Calculated properties

- SrCuMnSe3 in P21/m, (010) face, 5.9 Å thick: BEEF-vdW average DOS within approximately ±0.2 eV of the Fermi level 0.232 states/eV per atom, near-EF spin polarization 89.10 %, maximum local spin moment 3.794 μB
- CaOBr, Te_Br defect in a sheet, 1/8 substitution: DFT-PBEsol (remark: doubtful: the cell isn't fully relaxed) E_vac − EF 6.18 eV
- HgZn5Se6 in R3, neutral Hg_Se defect (site 3 of 4), simulation box of 24 atoms: DFT-r2SCAN (remark: doubtful) total spin magnetic moment of the cell 0.448 μB, maximum local spin moment 0.059 μB
- In2AsSb in P1, neutral V_As defect (site 2 of 2), 32-atom cell, chemical potentials of the pure elements: DFT-r2SCAN defect formation energy 2.58 eV
- VCr8 in I4/mmm, (100) face, 8.5 Å thick: rMS-RPBEl average DOS within approximately ±0.2 eV of the Fermi level 0.996 states/eV per atom
- GaAl2AsSb2 in Cm, (010) surface, 6.4 Å film: HSEsol calculated energy gap 0.61 eV
- CoSnF6 in R-3, (10-10) surface, 7.6 Å film: DFT-HSE06 calculated energy gap 2.32 eV
- NiO2 in P63mc, sheet, 1 layer: HSE06+D3 mean NN distance 1.848 angstrom, thickness excluding van der Waals radii 1.868 angstrom, a 2.761 angstrom
- Zn2SiO4 in I-42d, Ni_Zn defect, 1/8 substitution: DD-RSH-CAM calculated largest energy gap near the Fermi level 6.840 eV, calculated occupied-unoccupied gap 6.840 eV, total spin magnetic moment of the cell 2 μB, maximum local spin moment 1.848 μB [lab value: undoped Zn2SiO4 (willemite, R-3): band gap 5.4 eV]
- Pd5In6 in C2/m, neutral V_Pd defect (site 2 of 3), simulation box of 33 atoms: r2SCAN+D3(BJ)-ATM average DOS within approximately ±0.4 eV of the Fermi level 0.324 states/eV per atom
- Sc2InN in Cmcm, (001) face, 11.2 Å thick: DFT-HSE06 average DOS within approximately ±0.2 eV of the Fermi level 0.414 states/eV per atom
- HfSe2 in R-3m: HSE06+D3(BJ) volume 24.1 Å^3/atom
- W3ReS7Se in P3m1, Te_S defect (site 7 of 7), 1/21 substitution: HSE06+D3(BJ) average DOS within approximately ±0.4 eV of the Fermi level 0.144 states/eV per atom
- hexagonal PtSn, Lu_Pt defect, 1/16 substitution: DFT-r2SCAN (remark: doubtful) substitutional energy 1.25 eV
- Ga2PSb in Cm: DFT-r2SCAN volume 24.2 Å^3/atom
- Zr4RhGa in I422, (100) face, 13.3 Å thick: r2SCAN+D3(BJ)+SOC average DOS within approximately ±0.2 eV of the Fermi level 0.929 states/eV per atom
- ScTaO4 in P2/m, sheet, 2L: r2SCAN+D3(BJ) mean NN distance 2.004 angstrom, thickness excluding van der Waals radii 6.638 angstrom, mean interlayer distance 4.629 angstrom
- VO2 in Cmcm, (100) surface, 8.4 Å film: DFT-HSE06 magnetic moment per atom 0.33 μB per atom
- TiNbNi2Si4 in P4mm, Ga_Si defect (site 2 of 3), 1/16 substitution: DFT-PBEsol a 3.558 angstrom, unit-cell edge length c 8.425 angstrom, avg. dopant–NN distance (4 neighbors) 2.403 angstrom, relative variation of the volume per atom 0.378 %
- CdZn3Se2Te2 in Cm, (010) surface, 6.3 Å film: DFT-HSE06 calculated energy gap 2.79 eV
- Co5NiAl6 in P2/m, (100) face, 12.0 Å thick: DFT-PBEsol average DOS within approximately ±0.2 eV of the Fermi level 0.521 states/eV per atom
- Zr4Ru in I4/m, neutral V_Ru defect, simulation box of 25 atoms: DFT-r2SCAN mean radial shift ⟨Δr⟩ of the defect's first neighbours (negative if inward) -0.081 angstrom, displacement d_max of the most displaced host atom 0.092 angstrom
- Au3Ag2In in Pmmn, (100) surface, 4.8 Å film: DFT-PBEsol (remark: doubtful) E_vac − EF 4.73 eV
- MgScRhZn in F-43m: DFT-HSE06 (remark: doubtful: it includes the strain energy of another functional's geometry) E_f -0.59 eV atom⁻¹